Simulation summary

HISS predicts that a sheet of GeP [R-3m] (4 layers) has an electron affinity χ of 4.6 eV.

optB88-vdW predicts that NbW2Se6 [Cm, #8] (remark: doubtful: it includes the strain energy of another functional's geometry) has a ΔEf of -0.6 eV/atom.

DD-PBE0 gives Cd3HgZn2Se6 [Cm, #8] a calculated widest band gap in the vicinity of the Fermi level of 1.349 eV and a calculated electronic gap between occupied and empty levels of 1.349 eV.

DFT (LDA) gives CaIrRu [Imma] a calculated band gap of 0.0 eV.

DFT-PBEsol predicts that the Na_{Sn} defect in tin(IV) sulfide [I4_1/amd, #141] (on 1 of 8 sublattice sites) (remark: doubtful: the k-mesh, or the interpolation on it, may be too coarse) has a net magnetic moment of the simulation cell (spin only) of 0.333 μB and a largest on-site spin moment of 0.076 μB.

hybrid DFT (HSE06) gives CuPd5AuSn [Amm2] a calculated band gap of 0.0 eV.

DFT (r2SCAN) gives Nb substituting for Ti in Hf2TiGeO8 [Pmmm] (1 in 4) (remark: doubtful: the moment doesn't fit the electron count, so bands are partly filled on this k-mesh) a net magnetic moment of the simulation cell (spin only) of 0.865 μB and a largest on-site spin moment of 0.254 μB.

SOGGA gives AuAsTe [Pnma, #62] a mean density of states in a window of roughly ±0.4 eV centred on EF of 0.308 states/eV per atom.

DFT (r2SCAN) predicts that Tl3AsSeS2 [Cm, #8] has a density of 6.904 g cm⁻³, a mean nearest-neighbor separation of 2.609 Å, an a of 7.209 Å, a cell parameter along the b axis of 10.28 Å, a lattice parameter c of 6.085 Å and an angle between the a and c axes of the conventional cell of 117.5 deg.

PET-OMat-S (machine-learned potential) gives the V_{In}^× defect (11-fold site) in CaMnIn5 [P4/mmm, #123] (28-atom cell, chemical potentials of the pure elements) a formation enthalpy of 1.1 eV.

DFT (LDA) predicts that the V_{Ti}^× defect (site 3 of 4) in Ti3Se5 [P-1, #2] (32-atom simulation cell, Ti-rich chemical potentials) (remark: doubtful: it includes the strain energy of another functional's geometry) has a formation enthalpy of 3.7 eV.

HISS gives a (101) film of W2Cr (about 12 Å thick ({310} on the underlying cubic axes)) a mean density of states in a window of roughly ±0.2 eV centred on EF of 0.424 states/eV per atom.

r2SCAN+rVV10 predicts that CaCu2Si (10-10) [P6_3/mmc, #194] (7.0 Å thick film) (remark: doubtful) has a work function φ of 3.4 eV.

r2SCAN0 gives Al2B6N5P3 [P3m1, #156] a calculated widest band gap in the vicinity of the Fermi level of 1.728 eV and a calculated electronic gap between occupied and empty levels of 1.728 eV.

DFT-PBEsol predicts that the Hf_{Ti}^× defect in Hf5ZrTi2N4 [P1, #1] (simulation box of 36 atoms) has a mean density of states in a window of roughly ±0.4 eV centred on EF of 0.458 states/eV per atom.

hybrid DFT (HSE06) predicts that CsRb4F5 (100) [C2/m, #12] (17.4 Å thick film) has a mean nearest-neighbor separation of 2.733 Å, a film thickness measured between the outermost atomic centers of 16.12 Å and a closest atom–atom distance of 2.572 Å.